Calculations on orthorhombic Br4ICl3 (Imm2) with PET-OMAD-S+D3(BJ) (machine-learned potential) yield a G_VRH of 6.62 GPa, a modulus of elasticity (Hill average) of 16.99 GPa, a maximum zone-centre phonon frequency ω_max of the modelled cell of 279.0 cm-1, a mixing energy relative to BrCl and BrI in the Cmcm structure of -14.17 meV/atom and a ν_H of 0.283. Calculations on Ba4BiP3O10 (P1) with r2SCAN yield a G_VRH of 21.69 GPa, a modulus of elasticity (Hill average) of 57.35 GPa, a ν_H of 0.322, a longitudinal wave velocity of the polycrystalline aggregate of 3.956 km s⁻¹, a v_t (polycrystal) of 2.028 km s⁻¹ and a Debye temperature derived from elastic moduli of 259.6 K. Calculations on trigonal Sn6SSe4Te (P3m1) with PBEsol yield a G_VRH of 31.21 GPa, a modulus of elasticity (Hill average) of 78.73 GPa, an elastic constant C11 of 95.74 GPa, an elastic constant C12 of 28.07 GPa, an elastic constant C13 of 42.58 GPa and an elastic constant C33 of 77.07 GPa. With PET-OMAD-S (machine-learned potential), we obtain for rhombohedral Ca2AuP (R3m) a G_VRH of 18.55 GPa, a modulus of elasticity (Hill average) of 48.38 GPa, an elastic constant C11 of 65.67 GPa, an elastic constant C12 of 33.58 GPa, an elastic constant C13 of 26.88 GPa and an elastic constant C33 of 65.14 GPa.